Simulation summary

HSE06 predicts that a substitutional mercury impurity at the hafnium site (Hg$_\text{Hf}$) in m-HfO$_2$ (net magnetization 0 μB (q = +2), 1 μB (q = +1)) (remark: such values missed their lab check) has an emission bandwidth at 0 K for electron capture by a center of charge +2 of 0.52 eV.